adsorbate-free Ir (111) facet, surface Ir atom (bonded to 9 Ir, and to N of the adsorbate; 0.1 Å above the adsorbate-free surface's top heavy atom) beside intact adsorbed N2O, at a coverage of 0.98/nm²; PBEsol ΔSCF on r2SCAN+rVV10 geometries (remark: at best metastable, as a reacted form is lower); Ir 4f7/2 core-electron binding energy (CEBE) from E_F on a scale anchored to one measured line: 60.78 eV; binding energy offset of the iridium 4f7/2 photoemission peak from the substrate's own peak: -0.03 eV